Computed values

With DFT-PBE, we obtain for trigonal CoCu₅Sn₆ [P3̄m1, trigonal] (-1% strain applied along the [11̄00] axis) a mean ε_trans of 0.370 %. Calculations on trigonal B₃NP₂ [P3m1, trigonal] (+0.75% strain applied along the [112̄0] axis) with DFT-PBE yield a mean ε_trans of -0.140 %. With DFT-PBE, we obtain for argutite (germanium dioxide) (+1.5% strain applied along the [110] axis) a mean ε_trans of -0.117 %. With DFT-PBEsol, we obtain for tetragonal Li₄SrSe₂I₂ [P4/mmm, tetragonal] (-1% strain applied along the [110] axis) a mean ε_trans of 0.262 %. With rev-vdW-DF2, we obtain for hexagonal ordered W₀.₂₅Mo₀.₇₅O₂ [P6̄m2, hexagonal] (+1% strain applied along the [11̄00] axis) a mean ε_trans of -0.267 %. Calculations on trigonal ordered W₀.₅Mo₀.₅S₀.₅Te₁.₅ [P3m1, trigonal] (+1% strain applied along the [11̄00] axis) with rVV10 yield a mean ε_trans of -0.193 %. With DFT-PBEsol, we obtain for tetragonal Li₂SrTaNbO₇ [I4mm, tetragonal] (-2% strain applied along the [001] axis) a mean ε_trans of 0.293 %. Calculations on RuCoAl2 [P4/mmm] (-1% uniaxial strain along [110]) with DFT-PBEsol yield a mean ε_trans of 0.292 %. With DFT-PBEsol, we obtain for tetragonal In₆P₃As₂Sb [P4̄m2, tetragonal] (-3.6% strain applied along the [110] axis) a mean ε_trans of 1.347 %. Calculations on tetragonal BaCuGaP₂ [I4̄m2, tetragonal] (-0.5% strain applied along the [100] axis) with DFT-PBEsol (remark: doubtful) yield a mean ε_trans of 0.077 %. Calculations on rhombohedral NiO (nickel oxide) [R3̄m, rhombohedral] (-2% strain applied along the [112̄0] axis) with DFT-PBEsol yield a mean ε_trans of 0.754 %. Calculations on rhombohedral Li₂SbNbO₆ [R3̄, rhombohedral] (+2% strain applied along the [112̄0] axis) with DFT-PBEsol yield a mean ε_trans of -0.440 %. Calculations on trigonal Ga₅AlP₆ [P3m1, trigonal] (-1% strain applied along the [11̄00] axis) with DFT-PBE yield a mean ε_trans of 0.213 %. Calculations on ZnO (zinc oxide) (-1.5% strain applied along the [0001] axis) with DFT-PBEsol yield a mean ε_trans of 0.510 %. With DFT-PBEsol, we obtain for chalcopyrite magnesium silicon nitride (+2% strain applied along the [110] axis) a mean ε_trans of -0.790 %. Calculations on tetragonal ordered In₀.₅Al₀.₅P [P4̄m2, tetragonal] (+0.5% strain applied along the [001] axis) with DFT-PBEsol yield a mean ε_trans of -0.172 %. With DFT-PBE, we obtain for CoNiSi4 [R-3m] (+3% uniaxial strain along [0001]) a mean ε_trans of -0.650 %. With DFT-r2SCAN, we obtain for RbKNb2O6 [P4/mmm] (+0.8% uniaxial strain along [001]) a mean ε_trans of -0.134 %. With DFT-r2SCAN, we obtain for AlB2-type hafnium diboride (+1.6% strain applied along the [0001] axis) a mean ε_trans of -0.290 %. Calculations on K2NiF4-type Ba₂ZrO₄ (-3% strain applied along the [110] axis) with DFT-PBE yield a mean ε_trans of 0.878 %. With PBE+D3(BJ), we obtain for trigonal ordered TiSnS₃.₅Se₀.₅ [P3m1, trigonal] (-1.6% strain applied along the [11̄00] axis) a mean ε_trans of 0.363 %. With DFT-PBE, we obtain for MgS [P63mc] (-1% uniaxial strain along [1-100]) a mean ε_trans of 0.340 %. With DFT-PBE, we obtain for hexagonal Mn₆IrPd [P6̄m2, hexagonal] (+1.6% strain applied along the [0001] axis) a mean ε_trans of -0.406 %. Calculations on rhombohedral ordered Cd₀.₅Hg₀.₅Se₀.₅Te₀.₅ [R3m, rhombohedral] (-0.5% strain applied along the [0001] axis) with DFT-PBEsol yield a mean ε_trans of 0.158 %.